{"compound": "AsFeO₆Y", "space_group": "P-1, #2", "method": "r2SCAN+U+rVV10", "ΔE_f [eV/atom]": -2.16}
{"compound": "Mn₃Mo₂Si", "space_group": "P6₃/mmc, #194", "method": "r2SCAN+rVV10", "ρ [g/cm3]": 8.29, "energy relative to the most stable decomposition products [meV per atom]": 41, "atomisation energy per atom [eV/atom]": 4.71, "N(E_F) [per eV per atom]": 0.76}
{"compound": "Bi₂Cu₂O₅", "space_group": "Pcc2, #27", "method": "r2SCAN+rVV10", "V/N [Å3/atom]": 13.4}
{"compound": "GaNbRh₂", "space_group": "I4/mmm, #139", "method": "DFT (PBEsol)", "V/N [Å3/atom]": 14.5}